SnGeS$_{2}$TeSe, 2D slab by PBE+rVV10L => work function 5.24 eV
Mn2SeTe, sheet by PBEsol (remark: not the ground state; doubtful) => work function 4.53 eV
CuNiO4, sheet, +1% biaxial strain in its plane by r2SCAN => work function 7.99 eV
ZrTiSe$_{3}$Te, 2D slab by WC (remark: doubtful) => work function 5.11 eV
LaZrBr$_{2}$, 2D slab, +1.2% equibiaxial in-plane strain by PBE (remark: doubtful) => work function 4.23 eV
HfSeTe, 2D slab, +1.2% equibiaxial in-plane strain by optB88-vdW => work function 5.04 eV
CoBr2, sheet, +1.5% biaxial strain in its plane by PBEsol => work function 5.84 eV
YZrCl2, sheet, +2.4% biaxial strain in its plane by LDA (remark: doubtful) => work function 5.05 eV
VSe2, sheet, -1% uniaxial strain along a shortest lattice vector by PBEsol (remark: not the ground state) => work function 5.03 eV
Co$_{2}$AsI, 2D slab by PBEsol (remark: doubtful) => work function 4.44 eV
GeSc2Se2Te2, sheet by PBEsol (remark: doubtful) => work function 5.14 eV
Pd$_{2}$SeTe, 2D slab, in the unit cell of Mn$_{2}$SeTe by PBEsol (remark: doubtful) => work function 5.02 eV
ZrSnSe$_{2}$Te$_{2}$, 2D slab, uniaxial Δa/a$_{0}$ = +4.8%, with a the shortest lattice vector by PBEsol => work function 5.52 eV
Fe2SSe, sheet, -1.5% uniaxial strain along a shortest lattice vector by PBE0 (remark: doubtful: the k-mesh, or the interpolation on it, may be too coarse) => work function 4.64 eV
TiMoS$_{4}$, 2D slab by LDA => work function 6.32 eV
vanadium(IV) telluride, 2D slab, uniaxial ΔL/L$_{0}$ = +0.75% along the in-plane direction orthogonal to a shortest lattice vector by LDA => work function 4.93 eV